DFT results

According to r²SCAN, a neutral arsenic-on-antimony antisite (AsSb) in Ag4SrAsSb (R3m, No. 160) (supercell size: 28 atoms, reference: pure elements) has an E_form of -0.17 eV.

At the GGA-PBE level, a neutral strontium vacancy (VSr) in IrSrO3 (Cmcm, No. 63) (supercell size: 30 atoms, reference: pure elements) shows an E_form of 5.13 eV.

According to GGA-PBEsol, a neutral H vacancy (14-fold site) in La2H5 (I41/amd) (28-atom cell, La-rich) has an E_form of -0.34 eV.

At the GGA-PBEsol level, a neutral strontium vacancy (VSr) in MgSr2H6 (P-3m1, No. 164) (supercell size: 27 atoms, reference: pure elements) shows an E_form of 5.76 eV.

According to MACE-MPA-0 (machine-learned potential), a neutral sulfur vacancy (VS) (next to 1 Mo, 1 Re and 1 W) in a sheet of W2MoReS8 (supercell size: 36 atoms, reference: pure elements) has an E_form of 1.98 eV.

According to MACE-MPA-0 (machine-learned potential), a neutral hydrogen interstitial (H_{i}) in Sn3La5 (P6_3/mcm, No. 193) (supercell of 32 atoms, under lanthanum-rich conditions) has an E_form of -0.94 eV.

At the PBE+D3(BJ) level, a neutral copper vacancy (VCu) (next to 4 As and 6 Cu) in Cu4SrAs2 (R-3m, No. 166) (supercell size: 28 atoms, reference: pure elements) (remark: doubtful: it includes the strain energy of another functional's geometry) shows an E_form of 0.19 eV.

According to LDA, a neutral tungsten vacancy (VW) (site 3 of 3) in W3NbS8 (Pmm2, No. 25) (supercell size: 24 atoms, reference: pure elements) (remark: doubtful: it includes the strain energy of another functional's geometry) has an E_form of 6.54 eV.

At the r²SCAN level, a neutral aluminum-on-niobium antisite (AlNb) in NbTaAl2O8 (Pnc2, No. 30) (supercell size: 48 atoms, reference: pure elements) shows an E_form of 4.75 eV.

In the lab, Si (Fd-3m) shows a vacancy formation energy of 4 eV (single crystal, approximate value, deduced from VH4 complex concentration, quenching of hydrogen-doped samples). At the r²SCAN level, a neutral silicon vacancy (VSi) in hexagonal diamond silicon (supercell size: 36 atoms, reference: pure elements) shows an E_form of 3.81 eV.

According to MACE-MPA-0 (machine-learned potential), a neutral N vacancy (next to 1 Ge and 3 Si) in Ge3Si3N8 (R-3m) (28-atom cell, from the pure elements) has an E_form of 3.96 eV.

According to MACE-MPA-0 (machine-learned potential), a neutral chlorine vacancy (VCl) in K2PtCl4 (potassium tetrachloroplatinate) (P4/mmm, No. 123) (supercell size: 28 atoms, reference: pure elements) has an E_form of 2.63 eV.

According to PBE+D3(BJ), a neutral oxygen vacancy (VO) (site 2 of 2) in SiO2 (silica) (P6_322, No. 182) (supercell of 36 atoms, under silicon-rich conditions) (remark: doubtful: it includes the strain energy of another functional's geometry) has an E_form of 1.17 eV.

At the AM05 level, a neutral Al vacancy in Li2GaAlTe4 (I-4) (32-atom cell, from the pure elements) (remark: doubtful: it includes the strain energy of another functional's geometry) shows an E_form of 3.01 eV.

At the vdW-DF-C09 level, a neutral carbon interstitial (C_{i}) in A15 AlMo3 (supercell of 32 atoms, under molybdenum-rich conditions) (remark: doubtful: it includes the strain energy of another functional's geometry) shows an E_form of 2.70 eV.

At the PET-MAD-S 1.6 (machine-learned potential) level, the neutral tin self-interstitial (Sn_{i}) in NaCl-type tin selenide (supercell of 32 atoms, under selenium-rich conditions) shows an E_form of 2.61 eV.